Simulation summary

| crystal | case | functional | remark | log10 of the rate constant from the adsorbed state in s⁻¹ at 250 °C |
|---|---|---|---|---|
| a-SiO₂ (4.1 OH/nm²) | reaction Ru(tmm)(CO)3 → Ru(tmm)(CO)2* + CO (Ru(tmm)(CO)3 = tricarbonyl(trimethylenemethane)ruthenium) at a full inhibitor layer of butyl(dimethylamino)dimethylsilane (bound by SiMe2(nBu)(NMe2) + H* → SiC6H15* + C2H7N; 2.1 per nm²), less one molecule per cell,, supercell area 1.45 nm², p_gas = 10 Pa | transition-state theory on rev-vdW-DF2//r2SCAN+rVV10 | not checked against measurements; one patch of a glass that a learned potential made; the slab has a lower form; with estimated vibrations | -4.8 |